Computed values

Task: estimate the r2SCAN on HSE06 geometries result for a pair made of magnesium at the aluminum position and yttrium at the aluminum position in alpha-alumina [#167] (charge 0, spin 1/2, about C1 symmetry, nucleus: O with 2 Al at 1.85 to 1.92 Å, 1 Mg at 2.00 Å and 1 Y at 2.11 Å, 2.22 Å from the atom with the most spin) (remark: in a test radical the isotropic part was over 25% off the all-electron value).
Answer: isotropic ¹⁷O hyperfine constant A_iso -67.7 MHz and ¹⁷O dipolar hyperfine coupling T (A∥ = a_iso + 2T) -48.1 MHz

Task: estimate the DD-PBE0 on HSE06 geometries result for B on Mg's site next to Ti on Mg's site in MgO [Fm-3m] (charge 0, spin 3/2, about C1 symmetry, nucleus: O with 1 B at 1.54 Å and 5 Mg at 2.08 to 2.37 Å, 3.49 Å from the atom with the most spin) (remark: a state with opposed spins is lower; the ground state is unsure).
Answer: isotropic ¹⁷O hyperfine constant A_iso -20.9 MHz, ¹⁷O dipolar hyperfine coupling T (A∥ = a_iso + 2T) -2.06 MHz, ¹⁷O quadrupolar coupling constant CQ -4.30 MHz and N↑ − N↓ in the atom's Voronoi cell 0.045 electrons